DFT results

SnSi6C3 (space group Cm) by PBEsol → density of states within about 0.2 eV of the Fermi level 0.214 states/eV per atom
MnCoS2 (space group R-3m) by PBEsol → density of states within about 0.2 eV of the Fermi level 0.720 states/eV per atom, mean Fermi velocity 3.215 10⁵ m/s, spin polarisation near the Fermi level -46.01 %, largest spin moment on one atom 3.759 μB
HfZr2Nb2N5 (space group Immm), +2% biaxial strain in the (001) plane by PBEsol → density of states within about 0.2 eV of the Fermi level 0.411 states/eV per atom, energy relative to the unstrained cell 12.89 meV/atom, mean in-plane stress, positive in tension 9.467 GPa
TaV2N3 (space group I4/mmm) by r2SCAN → density of states within about 0.2 eV of the Fermi level 0.710 states/eV per atom
Co2Cu3Al5 (space group P4/mmm) by PBE (remark: doubtful: the k-mesh, or the interpolation on it, may be too coarse) → density of states within about 0.2 eV of the Fermi level 0.339 states/eV per atom, spin polarisation near the Fermi level 14.66 %
TiV4Mo (space group F-43m) by RPBE → density of states within about 0.2 eV of the Fermi level 1.360 states/eV per atom
Ni6BSn2 (space group P-62m) by RPBE → density of states within about 0.2 eV of the Fermi level 0.475 states/eV per atom
Ba2CuMoSe6 (space group I4/m) by PBEsol (remark: doubtful: the average over energy may be far from the value at the Fermi level itself, and can even change the other way) → density of states within about 0.2 eV of the Fermi level 0.467 states/eV per atom